GGA-PBE predicts that the tetragonal SnGeSeTe (110) surface (P4mm) (8.9 Å thick film) has an electron affinity χ of 4.0 eV.

GGA-PBEsol predicts that a Zn-for-Li substitution in tetragonal LiMnAs (P4/nmm) (1 out of 8) (remark: doubtful) has an average DOS within approximately ±0.4 eV of the Fermi level of 0.321 states/eV per atom.

revTPSS predicts that a neutral Nb vacancy (site 2 of 2) in Nb2WMoSe8 (Pmm2) (24-atom cell, from the pure elements) (remark: doubtful: it includes the strain energy of another functional's geometry) has a formation energy E_f of 4.4 eV.

r²SCAN gives Na2Bi2S3O (Imm2) a mean interatomic distance between oxygen and its 6 nearest neighbouring atoms of 2.717 Å.